{"compound": "Hf2Zr3VN6", "space_group": "C2", "system": "+3% uniaxial strain along [010]", "method": "r2SCAN", "mean lateral strain ε_lat [%]": -0.806}
{"compound": "YMo4N5", "space_group": "P4/mmm", "system": "-1.5% uniaxial strain along [001]", "method": "PBEsol", "mean lateral strain ε_lat [%]": 0.571}
{"compound": "lead tin selenide (Pb6SnSe7)", "space_group": "I4/mmm", "system": "-1% uniaxial strain along [001]", "method": "PBE", "mean lateral strain ε_lat [%]": 0.095}
{"compound": "SiO2", "space_group": "Pna21", "system": "+1.2% uniaxial strain along [001]", "method": "PBEsol", "mean lateral strain ε_lat [%]": -0.079}
{"compound": "In2Ga5AlP8", "space_group": "P3m1", "system": "+1% uniaxial strain along [1-100]", "method": "PBEsol", "mean lateral strain ε_lat [%]": -0.231}
{"compound": "lead iron niobium oxide (Pb2FeNbO6)", "space_group": "P4/mmm", "system": "+1% uniaxial strain along [001]", "method": "PBE", "remark": "not the ground state", "mean lateral strain ε_lat [%]": -0.245}
{"compound": "strontium titanium niobium oxide (Sr2TiNbO6)", "space_group": "P4/mmm", "system": "+0.8% uniaxial strain along [001]", "method": "PBEsol", "mean lateral strain ε_lat [%]": -0.149}
{"compound": "NbSiC2", "space_group": "P3m1", "system": "+2% uniaxial strain along [11-20]", "method": "PBEsol", "mean lateral strain ε_lat [%]": -0.505}
{"compound": "vanadium tin sulfide (VSn2S6)", "space_group": "P-3m1", "system": "-2% uniaxial strain along [11-20]", "method": "PBE+D3(BJ)", "mean lateral strain ε_lat [%]": 0.589}
{"compound": "tungsten molybdenum selenide (WMoSe4)", "space_group": "P-3m1", "system": "-1% uniaxial strain along [11-20]", "method": "PBE+D3(BJ)", "mean lateral strain ε_lat [%]": 0.177}
{"compound": "Pt3IrAl4", "space_group": "R3", "system": "+1% uniaxial strain along [0001]", "method": "PBEsol", "mean lateral strain ε_lat [%]": -0.341}
{"compound": "tantalum molybdenum oxide (Ta3MoO6)", "space_group": "R3", "system": "+0.5% uniaxial strain along [0001]", "method": "PBEsol", "mean lateral strain ε_lat [%]": -0.190}
{"compound": "AlCu intermetallic", "space_group": "P4/mmm", "system": "-2.25% uniaxial strain along [110]", "method": "PBEsol", "mean lateral strain ε_lat [%]": 0.829}
{"compound": "lead tin selenide (Pb3SnSe4)", "space_group": "P4/mmm", "system": "+0.8% uniaxial strain along [110]", "method": "PBE", "mean lateral strain ε_lat [%]": -0.040}
{"compound": "tetragonal BaTiO3", "space_group": "P4mm", "system": "-0.8% uniaxial strain along [001]", "method": "PBE", "mean lateral strain ε_lat [%]": 0.170}
{"compound": "gallium scandium oxide (GaScO3)", "space_group": "R3c", "system": "-0.8% uniaxial strain along [11-20]", "method": "PBE", "mean lateral strain ε_lat [%]": 0.278}